Simulation summary

Compound; Space group; Theory; Spectral reflectance R(λ) at 450 nm [%]; Spectral reflectance R(λ) at 550 nm [%]; Spectral reflectance R(λ) at 633 nm [%]; Spectral reflectance R(λ) at 650 nm [%]
HfZr₃Pd₄; #6; r2SCAN meta-GGA; 43; 52; 55; 55
YIrP; #198; r2SCAN meta-GGA; 52; 49; 49; 49